the gas-phase dissociative ionization e⁻ + NiCl2(AsH3) → NiCl(AsH3)⁺ + Cl + 2 e⁻ by CCSD(T)//ωB97X-D3(BJ) (remark: not checked against measurements) -> 0 K thermochemical threshold energy 11.25 eV
electron-induced fragmentation of a free Sn(OAc)₂ molecule into Sn(OAc) + OAc⁺ + 2e⁻ with the ion in a rearranged structure by ωB97M-V//ωB97X-D3(BJ) (remark: not checked against measurements) -> 0 K thermochemical threshold energy 11.87 eV
electron-induced loss of a singly charged hydrogen cation from gas-phase PbH₃ leaving neutral PbH₂ and 2 free electrons by ωB97M-V//ωB97X-D3(BJ) (remark: not checked against measurements) -> 0 K thermochemical threshold energy 14.82 eV
gas-phase dissociative ionization e⁻ + HfCp2Br2 → HfCp2Br⁺ + Br + 2 e⁻ by B2GP-PLYP-D3(BJ)//ωB97X-D3(BJ) (remark: not checked against measurements) -> 0 K thermochemical threshold energy 9.96 eV